First-principles data

Crystal, Symmetry, System, Theory, Remark, Result
amorphous Ga-Zn oxide (Ga:Zn = 1:5), -, "O atom (bonded to 4 Zn; 3.61 Å from the defect) at an O vacancy holding two H (charge 0; as two H on metals; the missing O was bonded to 1 Ga and 3 Zn; nearest metals Ga at 1.6 Å, Zn at 2.1 Å, Zn at 2.2 Å, Zn at 3.0 Å and Zn at 3.5 Å)", r²SCAN, not checked against measurements; a learned potential made the glass; includes a lasting rearrangement of the glass; with the core hole its sign may differ, "initial-state O 1s core-level shift (CLS) from the mean O binding energy in the defect-free film -0.07 eV; O 1s binding energy shift in the initial-state approximation, relative to the same atom without the defect -0.18 eV"
H2O2* decomposition to OOH* and H* on the (111) face of iridium carrying 3.1 acetylacetonate groups per square nanometer, -, "1.61 nm² cell, acac: acetylacetonate", rev-vdW-DF2, this method missed its lab check on clean surfaces' barriers; the layer has a lower arrangement that the search missed; the search may have missed a lower arrangement of the layer; any barrier to entering the layer is left out, ETS relative to the gas-phase reactant 0.04 eV
HfO2/SiO2 on Si0.75Ge0.25(001) pseudomorphically strained to Si, -, O atom (bonded to 2 Si at 1.61 to 1.63 Å with an angle of 143°; 4.8 Å from the defect's centre; 1.1 Å into the amorphous SiO2 from the Si0.75Ge0.25/SiO2 interface at the channel's upper face) at a Si vacancy with added 3 H (charge 0; spin moment 1 μB; 2.9 Å into the Si0.75Ge0.25 from the Si0.75Ge0.25/SiO2 interface at the channel's upper face) in a stack, HSE06 ΔSCF, atoms' shifts narrowly missed their lab check; one small model of the interface; the alloy is an ordered stand-in; the mean of any spin-split line, O 1s binding energy shift with respect to the same atom without the defect 0.03 eV
P63mc AlN containing 3.0×10²¹ cm⁻³ of C_Al substitutional defects (6.25% of Al sites), -, "periodic array of neutral dopants, at the undoped r2SCAN lattice, site symmetry m, no spin-orbit coupling", LAK on r²SCAN geometries, not checked against measurements; other states lie between the host-like edges, computed doping-induced band gap change between the host-like band edges -0.319 eV
"β-Si3N4(0001) (NH2: 6.0 nm⁻², NH: 6.0 nm⁻²)", -, "band of the bend of NH bonded to two Si (the lower in wavenumber of 2 such; one mode per cell) at the reacting site before the step N-HfCl(NH2)2* + NH3 → N-Hf(NH2)3* + HCl (earlier: HfCl4 binds at N-H and loses Cl as HCl, then NH3 replaces the grafted group's Cl with NH2, releasing HCl (twice)), 1.5 nm² cell", PBEsol, "not checked against measurements; less sure, as it couples to atoms that were held; rough, from few k-points", per-cell infrared absorption intensity summed over x and y in the surface plane 210 km/mol
O vacancy near the interface of SiO2 on polar 4H-SiC surfaces, -, "5.2 Å into the amorphous SiO2 from interface 1, the Si face, (0001), of 4H-SiC against SiO2, total charge 0, reaction: Si-Si + a free H atom → Si• + H-Si, or a bridge of H", RPBE, "one path at one site in one model; more than one step, with one saddle converged; not checked against measurements", "relative energy of the transition state, referenced to the neutral site plus a free H atom 0.27 eV"
ZrSi2, Cmcm, "C49 structure, axes c < a < b, in shear on (010) along [100], other stresses relaxed", r²SCAN, this method missed its lab check, ideal shear strength (first maximum of the true stress) 15.5 GPa; ratio of ideal shear strength to shear modulus 0.133
an As vacancy with added O near the interface of Al2O3 on cation-terminated In0.5Ga0.5As(001), -, "2.0 Å into the In0.5Ga0.5As from interface 1, the upper cation-terminated (001) face of In0.5Ga0.5As against Al2O3", TASK, one site in one model; one charge is only metastable; includes a wider rearrangement of the stack; the same calculation in HSE06 missed its lab check, "ε(+1/0) − E_VBM, In0.5Ga0.5As 0.99 eV"
substitutional Ga on the Ta site in amorphous TaC, -, mean over sites, r²SCAN, not checked against measurements; a learned potential made the glass; some hops end in hardly any well; some hops differ from the host atom's; other atoms move most in some hops; some hops don't start from their lowest state; only 2 sites gave a value; sites were chosen for an easy hop of the host's atom, vacancy-hop activation energy relative to Ta self-diffusion (migration barrier difference minus binding energy) -1.72 eV
HfO2 with the monoclinic P21/c structure and 6.25% cationic substitution by Ti, -, "clamped to the polar phase's (111) plane at -2% biaxial strain, in its own lowest orientation, one quasi-random Hf30Ti2O64 cell", HSE06 on r²SCAN+rVV10 geometries, not checked against measurements; the monoclinic phase is strongly distorted, "highest occupied electronic level measured from that of the polar Pca2_1 film, with energies lined up at the anions -0.13 eV; conduction-band offset relative to the polar Pca21 film (anion-aligned) 0.10 eV"
zinc-blende SiGe, -, "Ge-site vacancy paired with B at the Ge position (V_Ge–B_Ge), an ordered alloy, net spin 0 μB at charge -1 and 1 μB at charge -2, in a metastable form at charge -1", HISS, the same atoms are lower as another defect; the spin is unsure; the pair isn't bound at some charges; this method missed its lab check, (−/2−) double acceptor level above the valence band 0.81 eV; (−/2−) double acceptor level below the conduction band 0.54 eV
"Si(111), with one CH3 on each top Si atom", -, "one impact of a neutral 25 eV Ar atom, incident along the normal, on a line that passes 1.03 Å from H 2.3 Å above the top and 1.30 Å from H 2.3 Å above the top, slab at 0 K, depths below the host's highest atom, negative above it", r²SCAN molecular dynamics, "one trajectory, not a mean", potential energy change at 416.4 fs 12.94 eV
α-cristobalite SiO2(101) with a single-silanol density of 4.9 nm⁻², -, "reaction O-TiBr3* + H2O → O-TiBr2(OH)* + HBr (co-reactant's ligand exchange; following O-H* + TiBr4 → O-TiBr3* + HBr; the grafted Ti is bonded to one O of the surface), 1.63 nm² cell", HSE06-D3(BJ)//r²SCAN+rVV10 with a CCSD(T) cluster correction, r2SCAN+rVV10 missed its lab check on barriers, "E(TS) − E(adsorbed reactants) 1.14 eV; energy of the transition state with respect to the infinitely separated reactants 0.15 eV; activation barrier for the reverse reaction, starting from the adsorbed products 0.46 eV; overall activation energy (maximum energy increase from any state to any later state, including desorption) 1.14 eV"
amorphous Ga-Zn oxide (Ga:Zn = 2:1), -, "Zn atom (neighbours O at 2.03, 2.03, 2.05, 2.06 and 2.11 Å; nearest metal Ga at 2.77 Å; 2.63 Å from the defect) at interstitial H (charge +1; as a hydroxyl; nearest metals Ga at 2.4 Å, Zn at 2.5 Å, Zn at 2.6 Å, Ga at 2.7 Å and Ga at 3.0 Å)", r²SCAN, "not checked against measurements; a learned potential made the glass; includes a lasting rearrangement of the glass; without the cell's charged background, about 0.2 eV higher per unit of positive charge; with the core hole its sign may differ", "initial-state Zn 1s core-level shift (CLS) from the mean Zn binding energy in the defect-free film -0.32 eV; Zn 1s binding energy shift in the initial-state approximation, relative to the same atom without the defect -0.49 eV"
vapor-phase ligand metathesis of MoO2F2 with SiCl4 giving MoO2ClF and SiCl3F, -, -, PBE0-D3(BJ)//ωB97X-D3(BJ), not checked against measurements, enthalpy of reaction at 298 K -49.1 kJ mol⁻¹
H-covered InN(0001)-2×2 with N adatoms, -, "reaction AlCl3(g) + H* → AlCl2* + HCl(g) (exchange with a surface group; the molecule's Cl atom bonds to the surface group's H atom, and the rest of the molecule stays on the surface) at a surface N adatom, 1.30 nm² cell", rev-vdW-DF2//r²SCAN+rVV10, not checked against measurements, "adsorption energy before reaction (negative if bound) -2.84 eV; net reaction energy including product desorption, from separated reactants to separated products 0.27 eV; reaction energy ΔE, separated reactants → adsorbed products (before desorption) -0.10 eV; ΔE_des of the gaseous product 0.37 eV"
H2* → 2 H* on Al/Co-terminated CoAl(110) with 7.7 CH3 per nm² preadsorbed, -, 0.91 nm² cell, rev-vdW-DF2, this method missed its lab check on clean surfaces' barriers; it may split as it lands, transition-state energy relative to the adsorbed reactant 1.19 eV
the second transition state in the aqueous oxidation of the Si-C bond of Si(OH)2F-CH2SiH3 (a cluster model of SiC or SiCO) by HO2⁻, -, "3 further explicit waters, etchant at 1 mol/L, multistep oxidation; at this point: C-O forms, Si-C breaks, O-O breaks and H transfer", ωB97M-V/SMD//B3LYP-D4, "probably too high, as this functional overestimates saddles with a long O-O bond", WBI(Si–C_leaving) 0.38; q_IAO(central Si) 1.88 e; IAO charge q(C) of the leaving atom -0.95 e
InAlP2 (P-4m2) with S on 3.12% of the P sites (6.8×10²⁰ cm⁻³), -, "ordered alloy, periodic array of neutral dopants, at the undoped r2SCAN lattice, no spin-orbit coupling", HSE06 on r²SCAN geometries, this method missed its lab check; the sampled k-points may miss some valleys, EF relative to the VB edge 2.539 eV; electron optical mass 0.419 m0; Drude plasma frequency 1.50 eV
amorphous phase of In-Ga-Zn-O with 10:1:1 cation stoichiometry, -, "O atom (neighbours Zn at 2.05 Å (which has 4 O), In at 2.21 Å (5 O), In at 2.22 Å (5 O), In at 2.27 Å (5 O); 1.64 Å from the defect) at an O vacancy (charge +2; the missing O was bonded to 2 In and 1 Zn; nearest metals Zn at 1.9 Å, In at 2.2 Å, In at 2.3 Å, In at 3.2 Å and In at 3.5 Å)", LAK with a full core hole on r²SCAN geometries, such values missed their lab check; a learned potential made the glass, O K-edge onset energy relative to that of the same atom in the defect-free cell 0.01 eV; defect-induced shift of the same atom's O K-edge absorption centroid -0.13 eV
clean (111)A surface of InP with 2×2 reconstruction, -, "reaction SiH4(g) → SiH3* + H* (dissociative adsorption; SiH3 goes to the P atom and H to the In atom) at two bonded surface atoms (bare In and bare P), 1.80 nm² cell", r²SCAN+rVV10, -, Bader charge of the reacting In atom at the transition state 0.93 e; Bader charge of the reacting P atom at the transition state -0.95 e; Bader charge of the reacting Si atom at the transition state 2.60 e; Bader charge of the reacting H atom at the transition state -0.60 e
a free-standing (0001) film of 7 cation layers cut from wurtzite (P63mc) GaN, -, "2×2 cell, with 3 × (OH⁻ added on the positive face and H⁺ added on the negative face), doped with 1 Y for Ga per 35 Å² cell, dopants in the outermost cation layer at the polarization's negative face", r²SCAN+rVV10, not checked against measurements, "mean change on doping in the bond vectors of cation layer 7, counted from the polarization's positive face 0.21 Å"
amorphous ternary oxide containing indium and zinc in a mole ratio of 1 to 1, -, "O atom (bonded to 2 In and 1 Zn; 3.00 Å from the defect) at an O vacancy holding one H (charge +1; as H on metal; the missing O was bonded to 1 In and 3 Zn; nearest metals In at 1.8 Å, Zn at 2.1 Å, Zn at 2.3 Å, Zn at 3.1 Å and Zn at 3.3 Å)", r²SCAN, "not checked against measurements; a learned potential made the glass; includes a lasting rearrangement of the glass; without the cell's charged background, about 0.2 eV higher per unit of positive charge; with the core hole its sign may differ", "initial-state O 1s core-level shift (CLS) from the mean O binding energy in the defect-free film -0.41 eV; O 1s binding energy shift in the initial-state approximation, relative to the same atom without the defect 0.24 eV"
monoclinic ZrO2, P21/c, "W on Zr's site, charge 0, spin 1, about C1 symmetry, nucleus: Zr with 7 O at 2.06 to 2.26 Å, 3.45 Å from the atom with the most spin", HSE06, not checked against measurements, ⁹¹Zr quadrupole coupling constant CQ -22.5 MHz; EFG asymmetry parameter η 0.29